Task: estimate the PBE+D3(BJ) result for ordered NbW0.5Mo0.5S4 in P3m1 (remark: doubtful).
Answer: DOS within ~0.4 eV of EF 0.349 states/eV per atom